wurtzite AlN in P63mc, Sc on Al's site next to a vacancy of Al, charge 0, spin 3/2, about Cs symmetry, nucleus: Al with 4 N at 1.86 to 1.89 Å, 3.8 Å from the atom with the most spin, mean of 2 alike by r²SCAN on HSE06 geometries → ²⁷Al quadrupolar coupling constant -3.01 MHz, site spin magnetisation (Voronoi-cell integration) -0.002 electrons
alpha-Al2O3 in R-3c, Si on Al's site next to Si on Al's site, charge +1, spin 1/2, about C1 symmetry, nucleus: Al with 6 O at 1.84 to 1.98 Å, 3.36 Å from the atom with the most spin by PBEsol on HSE06 geometries (remark: this charge is never the stable one) → ²⁷Al quadrupolar coupling constant 2.67 MHz, site spin magnetisation (Voronoi-cell integration) 0.006 electrons